DFT results

Within r2SCAN meta-GGA, Sc₆Sn₂O (P3̄m1) is found to have a formation energy per atom of -1.16 eV per atom. Within r²SCAN+rVV10, a (1 1 0)-oriented ZnAuGaS₃ surface (P1) (remark: perhaps lowered by a distortion) is found to have a specific surface energy of 0.53 J m⁻².